Simulation summary

crystal, symmetry, theory, result
Zr8O15, "Pmm2, #25", r2SCAN meta-GGA, ΔE_f -3.61 eV per atom
rubidium niobate, "P4mm, #99", r2SCAN meta-GGA, mass density 4.64 g/cm³; energy relative to competing phases 19 meV/atom; cohesion energy 5.85 eV per atom